Computed values

| crystal | symmetry | case | functional | remark | result |
|---|---|---|---|---|---|
| AgCa2Si2(010) surface | Cmcm | - | r2SCAN | - | work function Φ 2.2 eV |
| rhombohedral perovskite lanthanum aluminum oxide | - | gap: HSE06, wavelength: 589, thickness: 500 | an independent-particle absorption spectrum (r2SCAN, shifted to HSE06's gap) | - | Abbe coefficient 45.8 |
| PdYSi3 | I4mm | - | r2SCAN | - | total magnetic moment per atom 0.0 μ_B/atom |
| Ca2Ba2GeSbF | I4mm | - | r2SCAN | - | V/N 30 A^3/atom |
| NaCu3TiSe4 | P-43m | - | r2SCAN | - | ΔE_f -0.8 eV/atom |
| BiNa3S4 | P-421c | - | r2SCAN+rVV10 | - | V/N 23 A^3/atom |
| Ge:Ga (N_Ga = 10^20.16 cm⁻³, T_growth = 900 °C) | - | - | HSE (25% exact exchange in Si, 33% in Ge) | - | E_A − E_V 0.00983 eV |
| GaIn3As4/In2AsSb heterostructure with a cation-first interface and +0.5% strain in In2AsSb | - | - | LDA | positive if it keeps its carrier in the second material | VB offset 0.0886 eV; conduction band discontinuity -0.227 eV |
| NV⁻ defect with Sn(side) and Ge(back) in 3C-SiC strained by (+2, +2, 0)% | - | - | PBE spin-spin tensor | - | zero-field splitting D 1568 MHz; rhombic zero-field splitting parameter E 46.6 MHz |
| InScF6(01-12) surface | R-3 | against: InP | HSE06, with the vacuum from r2SCAN | - | HSE06 depth of the valence band maximum below the vacuum level 12.28 eV; EA (HSE06) 3.91 eV |
| BaAcAl4H | P3m1 | - | r2SCAN | - | ΔE_f -0.4 eV/atom |
| BaPt2As2 | P4/mmm | - | r2SCAN | - | theoretical density 10.21 g/cc; energy relative to the most stable decomposition products 139 meV/atom; energy of cohesion 4.60 eV/atom; D(E_F) 0.70 per eV per atom |